First-principles data

At the GGA-PBEsol level, Y₂TaNbO₈ (I-4) (superlattice with a 1 + 1 repeat) shows an energy at which optical absorption first reaches 10 per micrometre of 4.313 eV, a R(589 nm) of 16.30 %, a refractive index at 589 nm of 2.354, an imaginary refractive index (589 nm) of 0.000 and a refractive index at 193 nm of 2.687.
At the r²SCAN level, CeSeCl (P4/nmm) shows a volume of 25 Å³ per atom.
At the r²SCAN level, Sc₄Hf₂TlIn (P4/mmm) (superlattice with a 1 + 1 repeat) shows a crystallographic density D_x of 7.752 g/cc, an average nearest-neighbour interatomic distance of 3.124 Å, a length of lattice vector a of 3.312 Å, a c of 16.72 Å, a mean nearest-neighbour (NN) distance of indium for a coordination number of 12 of 3.174 Å and a mean nearest-neighbour (NN) distance of thallium for a coordination number of 12 of 3.181 Å.
At the HSE level, HfPdNiAl (F-43m) (remark: doubtful: it includes the strain energy of another functional's geometry) shows an E_form of -0.8 eV atom⁻¹.
At the MS-PBEl level, BaSrAu2Si2 (P-6m2) (4 + 4 superlattice) shows a density of states within about 0.4 eV of the Fermi energy of 0.552 states/eV per atom.
According to r²SCAN, Sc₃Ru₂Fe (Cmmm) has a magnetic moment of 0.3 μ_B/atom.
According to WC, Ag2CuNiIn4 (P-6m2) (2 + 2 superlattice) has an E_form of 0.1 eV atom⁻¹.
At the GGA-PBEsol level, Y₄AgAuMg₂ (P4/nmm) (superlattice with a 2 + 2 repeat) shows a density of states within about 0.4 eV of the Fermi energy of 1.001 states/eV per atom.